face-centred cubic iridium (100) surface carrying one sulfur adatom per surface cell, surface area per cell: 118 Å² by r2SCAN => average Ir-S bonding distance, added atoms to substrate atoms 2.40 Å